the gas-phase reaction AlH2(NEt2) → AlH(NEt2) + H by CCSD(T)//PBE0-D3(BJ) (remark: not checked against measurements) → BDE at 298 K 360.6 kJ mol⁻¹
gas-phase reaction PMe2(NHMe) → PMe2 + NHMe by PBE0-D3(BJ) (remark: not checked against measurements) → BDE at 298 K 301.7 kJ mol⁻¹, molar reaction entropy Δ_rS_m at 298 K and 1 bar 179 J/(mol K)
gas-phase reaction Ti(nPr)(NMe2)3 → Ti(NMe2)3 + nPr by CCSD(T)//PBE0-D3(BJ) → BDE at 298 K 271.7 kJ mol⁻¹
gas-phase reaction Si(NMe2)3(OCH2CF3) → Si(NMe2)3 + OCH2CF3 by CCSD(T)//PBE0-D3(BJ) (remark: not checked against measurements) → BDE at 298 K 527.2 kJ mol⁻¹
gas-phase reaction ZrH(NMe2)3 → Zr(NMe2)3 + H by PBE0-D3(BJ) (remark: not checked against measurements) → BDE at 298 K 308.4 kJ mol⁻¹, molar reaction entropy Δ_rS_m at 298 K and 1 bar 115 J/(mol K)
gas-phase reaction Zr(iPr)(NMe2)3 → Zr(NMe2)3 + iPr by r²SCAN-D4//PBE0-D3(BJ) (remark: not checked against measurements) → BDE at 298 K 238.6 kJ mol⁻¹
gas-phase reaction ReH(CO)5 → Re(CO)5 + H by PBE0-D3(BJ) (remark: not checked against measurements) → BDE at 298 K 292.4 kJ mol⁻¹, molar reaction entropy Δ_rS_m at 298 K and 1 bar 115 J/(mol K)
gas-phase reaction Ti(SiH3)(OMe)3 → Ti(SiH3)(OMe)2 + OMe by ωB97M-V//PBE0-D3(BJ) (remark: not checked against measurements; unsure, as CCSD(T) disagrees) → BDE at 298 K 406.5 kJ mol⁻¹, reaction free energy at 298 K and 1 bar 351 kJ mol⁻¹, reaction free energy at 500 K and 1 bar 311 kJ mol⁻¹, reaction free energy at 700 K and 1 bar 270 kJ mol⁻¹
gas-phase reaction AsI3 → AsI2 + I by ωB97M-V//PBE0-D3(BJ) → BDE at 298 K 164.4 kJ mol⁻¹, reaction free energy at 298 K and 1 bar 123 kJ mol⁻¹, reaction free energy at 500 K and 1 bar 94 kJ mol⁻¹, reaction free energy at 700 K and 1 bar 65 kJ mol⁻¹
gas-phase reaction Si(NMe2)3(OSiMe3) → Si(NMe2)3 + OSiMe3 by ωB97M(2)//PBE0-D3(BJ) (remark: not checked against measurements) → BDE at 298 K 591.0 kJ mol⁻¹
gas-phase reaction TiEtCl3 → TiEtCl2 + Cl by PBE0-D3(BJ) → BDE at 298 K 405.9 kJ mol⁻¹, molar reaction entropy Δ_rS_m at 298 K and 1 bar 139 J/(mol K)
gas-phase reaction Zr(OMe)4(NMe3) → Zr(OMe)4 + NMe3 by PBE0-D3(BJ) (remark: not checked against measurements) → BDE at 298 K 63.4 kJ mol⁻¹, molar reaction entropy Δ_rS_m at 298 K and 1 bar 139 J/(mol K)
gas-phase reaction As(NH2)3 → As(NH2)2 + NH2 by ωB97M-V//PBE0-D3(BJ) (remark: not checked against measurements) → BDE at 298 K 295.2 kJ mol⁻¹, reaction free energy at 298 K and 1 bar 245 kJ mol⁻¹, reaction free energy at 500 K and 1 bar 210 kJ mol⁻¹, reaction free energy at 700 K and 1 bar 177 kJ mol⁻¹
gas-phase reaction SnF4(PH3) → SnF4 + PH3 by r²SCAN-D4//PBE0-D3(BJ) (remark: not checked against measurements) → BDE at 298 K 60.9 kJ mol⁻¹
gas-phase reaction Hf(NMe2)4(NH3) → Hf(NMe2)4 + NH3 by ωB97M(2)//PBE0-D3(BJ) (remark: not checked against measurements) → BDE at 298 K 42.8 kJ mol⁻¹
gas-phase reaction In(Me-amd) → In + Me-amd, Me-amd: N,N'-dimethylacetamidinato by r²SCAN-D4//PBE0-D3(BJ) (remark: not checked against measurements; spin-orbit coupling is treated only roughly) → BDE at 298 K 301.5 kJ mol⁻¹
gas-phase reaction Sc(dmp)3 → Sc(dmp)2 + dmp, dmp: 3-dimethylaminopropyl by ωB97M(2)//PBE0-D3(BJ) (remark: not checked against measurements; the functionals disagree widely) → BDE at 298 K 332.2 kJ mol⁻¹
gas-phase reaction Al(CH2Ph)Cl2 → AlCl2 + CH2Ph by ωB97M(2)//PBE0-D3(BJ) (remark: not checked against measurements) → BDE at 298 K 298.1 kJ mol⁻¹
gas-phase reaction VCl3(NMe2) → VCl3 + NMe2 by ωB97M-V//PBE0-D3(BJ) (remark: not checked against measurements; unsure, as CCSD(T) disagrees) → BDE at 298 K 245.9 kJ mol⁻¹, reaction free energy at 298 K and 1 bar 192 kJ mol⁻¹, reaction free energy at 500 K and 1 bar 155 kJ mol⁻¹, reaction free energy at 700 K and 1 bar 119 kJ mol⁻¹
the gas-phase reaction WI6 → WI5 + I by CCSD(T)//PBE0-D3(BJ) → BDE at 298 K 44.1 kJ mol⁻¹
gas-phase reaction ZnI → Zn + I by r²SCAN-D4//PBE0-D3(BJ) → BDE at 298 K 124.1 kJ mol⁻¹
gas-phase reaction YCp2(NiPr2) → YCp2 + NiPr2 by CCSD(T)//PBE0-D3(BJ) (remark: not checked against measurements; the program warned about an electronic state) → BDE at 298 K 362.8 kJ mol⁻¹
the gas-phase reaction PF3 → PF2 + F by r²SCAN-D4//PBE0-D3(BJ) → BDE at 298 K 536.7 kJ mol⁻¹
gas-phase reaction WCl5 → WCl4 + Cl by ωB97M(2)//PBE0-D3(BJ) (remark: spin-orbit coupling is treated only roughly) → BDE at 298 K 270.4 kJ mol⁻¹